A (010) film of Ge9C (about 8 Å thick) was studied in HSE06 (remark: doubtful: this k-mesh is coarse for a metal), where its CBM depth below vacuum equals 4.43 eV.
A neutral Ni-on-Al antisite (next to 2 Al, 8 Cu and 2 Ti) in TiNiCu4Al2 (space group Pmmm) (32-atom cell) was studied in optB86b-vdW, where its electronic DOS in a window of about ±0.4 eV centered on the Fermi energy equals 0.636 states/eV per atom.